Simulation summary

Within RPBE//r2SCAN+rVV10, the reaction Cl(g) → Cl(surface) on Cl adsorbed on clean GaN(10-10), coverage 8.1 nm⁻² (periodic surface cell, 0.99 nm² in area) (remark: not checked against measurements; a rebuilt layer, which a real surface needn't reach) is found to have a mean energy of reaction for building up this coverage from zero of -2.49 eV.

Within r²SCAN, vacancy-compensated Y-doped Pca2₁ ZrO2, Y on 12.5% of cation sites and vacancies on 3.12% of O sites (in-plane lattice fixed to the polar phase's (111) plane at 0% biaxial strain, most stable orientation of this phase, one Zr28Y4O62 special quasirandom structure) (remark: not checked against measurements) is found to have a shortest edge length of the pseudo-cubic unit cell of 5.118 Å, an intermediate pseudocubic lattice parameter of 5.173 Å and a longest edge of the pseudocubic cell of 5.294 Å.